Computed values

Crystal; Symmetry; Method; V/N [A^3/atom]
AgAl; R-3m; PBE; 16.9